| crystal | symmetry | method | atomic volume [A^3/atom] |
|---|---|---|---|
| MoPt4 | I4/m | DFT (r2SCAN) | 15.2 |